* SnGeSi2O8 [Cmm2], [100] axis strained uniaxially by -3%: SevenNet-l3i5+D3(BJ) (machine-learned potential) average volume per atom 9.1 Å³/atom
* LiNiO2 [P4/mmm], +0.75% biaxial strain in the (110) plane: PBE average volume per atom 8.1 Å³/atom
* Ca2Zn3O5 [Immm]: PBEsol average volume per atom 11.8 Å³/atom
* TiNi5 [F-43m]: PBEsol average volume per atom 11.3 Å³/atom
* Ga2TeSe [Fmmm]: PET-OMAD-S (machine-learned potential) average volume per atom 24.4 Å³/atom
* IrAgCuIn [Pmmm]: SevenNet-0 (machine-learned potential) average volume per atom 16.2 Å³/atom
* B4SbAs2P [P-42m]: GFN1-xTB (tight binding) average volume per atom 13.6 Å³/atom
* GeSi9 [I-4m2]: PBEsol average volume per atom 20.3 Å³/atom